Simulation summary

Crystal  Symmetry  Functional  Remark  Net magnetic moment [μB/atom]
CrHo<sub>3</sub>C<sub>3</sub>  #63  r²SCAN  4f moments left out  0.07
Hg2Nb2O7  Fd-3m  r²SCAN  -  0.00
Ru<sub>3</sub>Ta  #187  r²SCAN  -  0.00
Zn<sub>4</sub>Se<sub>3</sub>S  #160  r²SCAN+rVV10  -  0.00
La<sub>3</sub>O<sub>3</sub>S  #148  r²SCAN  -  0.00
ZnTbKTe<sub>3</sub>  #63  r²SCAN+rVV10  4f moments left out  0.00
Ag2Ga2Se3S  C2  r²SCAN  -  0.00
Ba<sub>2</sub>AsCl  #166  r²SCAN+rVV10  -  0.00
CrTiAs<sub>2</sub>  #164  r²SCAN  -  0.00
Nb<sub>3</sub>Sr<sub>2</sub>Li<sub>2</sub>O<sub>10</sub>  #139  r²SCAN+rVV10  -  0.00
NaInCl3  R3  r²SCAN+rVV10  -  0.00
BaOsSi  P4/nmm  r²SCAN  the magnetic order is undecided  0.01